DFT results

At the DFT-r2SCAN level, the neutral point defect V_Cd (4-fold site) in Cd2OS [Pnma, No. 62] (cell size N_atoms = 32) (remark: doubtful: the result may have an error that comes from the set-up or the analysis) shows a mean outward shift of the defect site's first shell of neighbours of 0.435 Å.
According to DFT-HSE06, the (100) Ti3Ru4Al surface [I4/mmm, No. 139] (6.4 Å thick) (remark: doubtful: it includes the strain energy of another functional's geometry) has a surface energy of 2.98 J/m2.
At the DFT-r2SCAN level, a two-dimensional crystal of Hf3PtS8 [P2/m, No. 10] (1 monolayer) shows an electron affinity of 5.06 eV.
According to DFT (LDA), the point defect Mo_V in Nb2VAu2 [I4/mmm, No. 139] (1/5 substitution) has a density of states within about 0.4 eV of the Fermi level of 0.707 states/eV per atom.
According to optB88-vdW, the neutral point defect Si_N (next to 1 Ge) in ordered Sn1.5Ge0.5SiN4 [R3m, No. 160] (cell size N_atoms = 28) (remark: doubtful) has a net spin moment of the cell of 0.248 μB and a largest spin moment on one atom of 0.053 μB.
At the DFT-PBEsol level, ordered AgInTe0.5Se1.5 [C2, No. 5] shows a transverse speed of sound in a polycrystal of 1.560 km/s and an elastic Debye temperature of 171.1 K.
At the HSE03 level, the (100) CrGeO4 surface [I41md, No. 109] (9.3 Å thick) (remark: doubtful: it includes the strain energy of another functional's geometry) shows a surface energy of 0.87 J/m2.
According to DFT-r2SCAN, the (110) surface of Nb5Ru3 [P4/mmm] (11.2 Å film) has a mean distance to the nearest neighbour of 2.655 Å, a distance between the film's outermost nuclei of 9.207 Å and a shortest distance between two atoms of 2.519 Å.